Simulation summary

Formula; Symmetry; Method; Result
CoNbF6; P-1; r2SCAN+U; calculated electronic band gap 0.74 eV
TiW2Mn4B4; I4/mmm; DFT-r2SCAN; calculated electronic band gap 0.00 eV
Al2WO5; C2/m; DFT-r2SCAN; "density 6.04 g/cm3; decomposition energy ΔE_d (compound minus competing phases) 73 meV/atom; cohesive energy of the solid 6.46 eV/atom"
NiHf2O5; Cc; r2SCAN+U; density 8.82 g/cm3